rev-vdW-DF2 predicts that conversion of the ring species cyclo[CCH(O)CH2CH2CHCHCH2CH2]* to cyclo[CCH(O)CH2CH2CCHCH2CH2]* with release of H* onto Rh(100) (remark: not checked against measurements) has a reaction energy with each species adsorbed separately of -0.31 eV. HSE06-D3(BJ)//r2SCAN+rVV10 gives the etch step (*CH2)Si(CH3)3 + HCl(g) → *CH3 + SiCl(CH3)3(g) (HCl breaking the last Si-C back bond) on (101)-oriented α-cristobalite SiO2 with 4.9 single surface silanol groups per square nanometer (1.63 nm² cell) a calculated thin-slab bandgap (before the etch step, surface states included) of 6.50 eV, an E_HOMO − E_vac of the slab before reaction of -7.78 eV, a vacuum-referenced lowest unoccupied eigenvalue of the slab prior to the step of -1.28 eV, a calculated band gap Eg of the thin slab after reaction (surface states included, any gas-phase product removed) of 7.49 eV, a highest occupied eigenvalue of the reacted slab, referenced to the vacuum level, with no gas-phase products present of -8.81 eV and a lowest unoccupied orbital energy ε_LUMO of the slab relative to E_vac (post-step, any volatile product removed) of -1.32 eV. r2SCAN+rVV10 predicts that a Mo atom (bonded to O and 4 Cl, and to 2 O of the surface) of intact adsorbed MoOCl4 on monoclinic ZrO2(-111) hydroxylated to 4.5 bridged OH groups/nm² (coverage 0.75 per nm²) (remark: a bond of the surface opens) has a bond distance R(Mo–O) of 1.68 Å, a shortest Mo–Cl bond of 2.33 Å, a Mo-Cl bond length (max) of 2.60 Å, a distance from Mo to the nearest surface O atom of 2.06 Å, a Mo-O bond length to surface (max) of 2.07 Å and a Δz above the uppermost heavy atom of the adsorbate-free surface of 1.3 Å. transition-state theory on PBEsol gives isolated Cr(ads) at step B (triangular microfacet) of Pd(111) (remark: the same calculation in r2SCAN+rVV10 missed its lab check on barriers; the adatom is metastable, as it's lower once it enters or rearranges the surface) a per-path rate constant for interlayer hopping down the step at 25 °C of 3.1 s⁻¹, a per-path rate constant for interlayer hopping down the step at 100 °C of 760 s⁻¹, a per-path rate constant for interlayer hopping down the step at 250 °C of 410000 s⁻¹ and a per-path rate constant for interlayer hopping down the step at 400 °C of 1.3e+07 s⁻¹.